Simulation summary

Crystal & System & Method & Remark & Result \\
\hline
β-Si3N4(0001) with NH2 and NH coverages of 6.0 and 6.0 nm⁻² & etch step (*N)2(*NH)ZrF + H2O(g) → (*N)2ZrF(OH)···*NH2 (H2O adding across the Zr-N back bond (to *NH); Zr in place of the reacting Si atom; the site also has a dative bond to *NH), 1.50 nm² supercell & r2SCAN+rVV10 & - & r(Zr–O) (newly formed bond, product) 2.07 Å; r(N–H) (newly formed bond, product) 1.02 Å \\
OH-covered a-HfO2 with 6.7 OH nm⁻² & reaction O-H* + ZrCp(NMe2)3 → O-Zr(C5H5)(NMe2)2* + HNMe2 (first ligand exchange), surface cell area 1.19 nm² & r2SCAN+rVV10 & one patch of a glass that a learned potential made; other bonds change too & product-state bond length of the newly formed Zr–O bond 1.94 Å \\